Computed values

Q: What does r²SCAN+rVV10 give for a (111)-cut slab of cubic ZrO₂ (P4̄3m) with 5 cationic layers and vacuum on both sides (at -1.5% biaxial strain, bare, held to its symmetry) (remark: not checked against measurements; keeps its phase only while its symmetry is held)?
A: The surface energy (mean of both faces, relative to the equally strained crystal) is 1.27 J/m², the energy relative to the bulk monoclinic (P21/c) phase without strain is 448.8 meV per cation, the energy above the lowest structure found for this film is 8 meV per cation and the vacuum level at the polarization's positive face minus that at its negative face is -0.07 eV.

Task: estimate the RPBE//r²SCAN+rVV10 result for the reaction O-H* + (O)2GaMe* → (O)3Ga* + CH4 (later ligand exchange; following O-H* + GaMe3 → O-GaMe2* + CH4 and then O-H* + O-GaMe2* → (O)2GaMe* + CH4; the grafted Ga is bonded to two O and two OH of the surface) on hydroxylated β-Ga2O3(010), with 5.8 terminal OH and 5.8 bridging OH per nm² (1.37 nm² cell) (remark: not checked against measurements).
Answer: reaction energy (to the separated products) 0.09 eV, reaction energy (to the adsorbed products, before desorption) 0.26 eV and desorption energy of the gaseous product -0.17 eV

Task: estimate the rev-vdW-DF2 on r²SCAN+rVV10 geometries result for the reaction Si-O + HF → Si-F + H-O of one molecule with one Si-O bond in a-MgSiO₃ (one typical bond, r(Si–O) = 1.7 Å, CN(attacked Si) = 4 O, CN(leaving O) = 2 Si + 1 Mg, θ at O = 110°, 111° relative to the bond) (remark: barely checked against measurements; a learned potential made the glass; other bonds change too; probably about 0.2 eV too low, to judge by coupled cluster on molecules; the search is unsure in glasses with a metal).
Answer: transition-state energy (relative to the free gas and the empty glass) 1.49 eV and activation barrier (from the molecule's lowest state beside the bond) 0.12 eV

Q: What does optB88-vdW//rev-vdW-DF2 give for AlH(N(CH₃)₂) adsorbed on Al-terminated RuAl(100) (remark: the same calculation in rev-vdW-DF2 missed its lab check)?
A: The formation energy (against Al(s), CH4(g), NH3(g) and H2(g)) is 0.17 eV.

Q: What does rev-vdW-DF2 give for the reaction Mo(CO)* → Mo* + CO* on Mo/N-terminated β-Mo2N(001) (remark: an earlier saddle may be higher)?
A: The Mo-C distance in the transition state (breaking bond) is 3.53 Å, the magnitude of the transition state's imaginary frequency (rigid slab) is 60 cm-1, the net Bader charge on the adsorbate in the transition state is -0.67 e and the zero-point correction to the forward barrier is -0.02 eV.

Q: What does harmonic transition-state theory on r²SCAN+rVV10//rev-vdW-DF2 give for the reaction Co(tmeda)(C2H5)Cl* → Co(tmeda)(C2H4)Cl* + H* on Al/Co-terminated CoAl(110) (tmeda: tetramethylethylenediamine) (remark: the same calculation in rev-vdW-DF2 missed its lab check on barriers; the energy of spin polarization is rev-vdW-DF2's; a pose with a barely broken bond is lower; the program warned about an electronic state; the slab's lower magnetic state isn't used)?
A: The log10 of the backward rate constant in s⁻¹ (300 °C, per site at unit coverages) is 1.2.

Task: estimate the transition-state theory on r²SCAN+rVV10 result for the reaction N-H* + MoO2Cl2 → N-MoO2Cl* + HCl at a full inhibitor layer of 2,2,6,6-tetramethyl-3,5-heptanedione (enol) (bound by Hthd + NH2* → C11H19O2* + NH3; 1.7 per nm²), less one molecule per cell, on a-Si₃N₄ with 4.3 NH₂/nm² and 4.3 NH/nm² (at a gas pressure of 10 Pa, in a 1.16 nm² simulation cell) (remark: not checked against measurements; its edge-sharing tetrahedra may be unusually reactive; one patch of a glass that a learned potential made; the reference layer relaxed to a lower form; the slab has a lower form; with estimated vibrations).
Answer: log10 of the rate constant of desorption of the gaseous product in s⁻¹ (400 °C) 12.1 and log10 of the reaction probability per collision (400 °C) -4.1

Q: What does PBEsol on HSE06 geometries give for a P_Ge-V_Si pair in zinc-blende SiGe (an ordered alloy, charge -1, spin 1, about C3v symmetry, nucleus: Ge with 4 Si at 2.40 to 2.41 Å, 4.09 Å from the atom with the most spin, mean of 3 alike) (remark: the ground state is unsure)?
A: The net spin on the atom (in its Voronoi cell) is 0.025 electrons.

Task: estimate the PBEsol on HSE06 geometries result for P on Si's site next to interstitial H in Si2N2O (Cmc21) (charge -1, spin 1/2, about C1 symmetry, nucleus: Si with 1 O at 1.62 Å and 3 N at 1.73 to 1.74 Å, 3.11 Å from the atom with the most spin) (remark: this charge is never the stable one; the isotropic part lacks core polarization).
Answer: isotropic ²⁹Si hyperfine coupling a -20.6 MHz and axial ²⁹Si hyperfine coupling b (A∥ = a + 2b) -1.63 MHz

Q: What does HSE06 on r²SCAN geometries give for an In atom (bonded to 6 O; 3.75 Å from the defect) at an O vacancy (charge 0; the missing O was bonded to 2 In and 1 Ga; nearest metals In at 1.7 Å, In at 1.8 Å, Ga at 2.4 Å, Ga at 3.5 Å and In at 3.7 Å) in amorphous InGaZnO4 (cooled at 270 K/ps) (remark: such values missed their lab check, which had only other elements; a learned potential made the glass; includes a lasting rearrangement of the glass)?
A: The quadrupole coupling C_Q of ¹¹⁵In is 213 MHz.

Q: What does PBEsol ΔSCF on r²SCAN+rVV10 geometries give for a surface O atom (bonded to 3 Y; 0.3 Å below the surface's top heavy atom; one of 12 alike) of clean (111) facet of bixbyite-structured Y₂O₃ (remark: its lab check passed, but had no case like this)?
A: The core-level O 1s binding energy (from the vacuum level, calibrated to one measured line) is 533.34 eV and the core-level O 1s binding-energy shift (relative to the substrate's own line) is -0.70 eV.

Task: estimate the r²SCAN+rVV10 result for a Si atom (in C3H7Cl2Si; bonded to C and 2 Cl, and to O of the surface) of reacted Si(nPr)Cl3 (split into C3H7Cl2Si (on O) and Cl (on Si)) on amorphous SiO₂ after drying, with 1.4 free OH/nm² and exposed, strained Si centers (coverage 0.69 × 10¹⁴ cm⁻²) (remark: one small patch, and a learned potential made the glass; the surface is metastable, as it has a lower form; other products may be lower).
Answer: bond length Si-C 1.84 Å, shortest bond length Si-Cl 2.05 Å, longest bond length Si-Cl 2.06 Å, bond length Si-O (to the surface) 1.61 Å and height above the adsorbate-free surface's top heavy atom 0.5 Å

Task: estimate the ωB97X-D3(BJ) result for gaseous AlMe(OAc) (name: (acetato)(methyl)aluminium).
Answer: Hirshfeld charge on the Al atom 0.37 e, Hirshfeld charge on the methyl ligand -0.19 e, Hirshfeld charge on the acetato ligand -0.18 e, Hirshfeld spin population on the Al atom 0.80, Hirshfeld spin population on the methyl ligand 0.11 and Hirshfeld spin population on the acetato ligand 0.09

Task: estimate the r²SCAN ΔSCF on HSE06 geometries result for an added N atom (bonded to 3 Si at 1.71 to 1.76 Å; 4.1 Å into the 4H-SiC from the interface at the Si face (0001) of 4H-SiC) at a C vacancy with 3 N in place of 3 Si beside it (charge -3; 3.8 Å into the 4H-SiC from the interface at the Si face (0001) of 4H-SiC) in a stack of 4H-SiC slab with SiO₂-covered polar surfaces (remark: atoms' shifts narrowly missed their lab check; one small model of the interface; includes a wider rearrangement of the stack; atoms move off their sites).
Answer: core-level N 1s binding energy (from the valence band maximum of 4H-SiC, calibrated to one measured line) 394.87 eV

Q: What does r²SCAN+rVV10//rev-vdW-DF2 give for CH₃C(O)₂CHC(CH₃)O(ad) → acac(ad) + O(ad) on rhodium (111) (acac: acetylacetonate) (remark: not checked against measurements; the slab's lower magnetic state isn't used)?
A: The reaction energy (each species adsorbed separately) is -0.98 eV.

Q: What does PBEsol (partly with r²SCAN force constants) + T-matrix and Boltzmann transport give for a B_In center in zinc-blende indium arsenide (F4̄3m) (defect conc. 1E20/cm³, charge 0) (remark: the same calculation in r2SCAN missed its lab check; the host's gap nearly or wholly closes in this functional)?
A: The lattice thermal conductivity at 200 K is 19.0 W/(m K), the lattice thermal conductivity at 400 K is 9.98 W/(m K) and the lattice thermal conductivity at 600 K is 6.57 W/(m K).